DFT results

orthorhombic SrPdSn4 (Cmcm) | DFT-r2SCAN | CIE L* 86 | colour parameter a* 2 | CIE b* 2 | C* 3
tetragonal YRhCu2 (I4/mmm) | DFT-r2SCAN | CIE L* 76 | colour parameter a* 1 | CIE b* 2 | C* 2